According to rev-vdW-DF2, the reaction Ru(dmbd)(CO)3* → Ru(CH3C(CH)C(CH2)CH3)(CO)3* + H* on Ru(10-15) (dmbd: 2,3-dimethylbutadiene) (remark: this method missed its lab check; it probably has a faster way to split) has a reaction barrier measured from the adsorbed reactant of 0.59 eV and an energy of the activated complex relative to the reactant in the gas phase of -4.25 eV.
At the RPBE//rev-vdW-DF2 level, the reaction Rh(EtCp)(cod)* → Rh(cyclo[CCH2CH2CHCHCH2CH2CH])(EtCp)* + H* on Rh(100) (cod: 1,5-cyclooctadiene) (remark: an adsorbed state has a lower form, perhaps behind a barrier; the path may rise further; only an estimate, as no saddle converged; further bonds break past the saddle; the reactant is unbound in this method, so this means little) shows a reaction barrier measured from the adsorbed reactant of 0.06 eV.
At the RPBE//rev-vdW-DF2 level, the reaction Ir(EtCp)(chd)* → Ir(chd)* + (EtCp)* on Ir(211) precovered with 1.6 (EtCp) per nm² (1.82 nm² cell, chd: 1,3-cyclohexadiene) (remark: an adsorbate's ring lies on the surface, and has nearly left its metal; the barrier may be far too high, as the path may not begin at the reactant's lowest pose; the reactant is unbound in this method, so this means little) shows a reaction barrier measured from the adsorbed reactant of 0.82 eV.
At the RPBE//rev-vdW-DF2 level, CH3CH2I* → CH3CHI* + H* on Mo(110) precovered with 10.7 CO/nm² (simulation cell of 1.12 nm² in the surface plane) (remark: the reactant is unbound in this method, so this means little) shows a reaction barrier measured from the adsorbed reactant of 2.21 eV.